First-principles data

## O vacancy near the interface of Al-doped HfO2/SiO2 on Si(001), 0.8 Å into the amorphous SiO2 from interface 2, the first interface of SiO2 with HfO2, total charge 0, reaction: Si-Si + HF → Si-F + H-Si
HSE06 results
remark: one path at one site in one model; may include a change elsewhere in the stack; not checked against measurements
relative energy of the initial state (zero: separated neutral site and HF gas molecule): 0.02 eV
saddle-point energy relative to the neutral site and HF at infinite separation: 0.85 eV
final-state energy on the reaction path, measured from the unreacted neutral site and isolated HF: -1.40 eV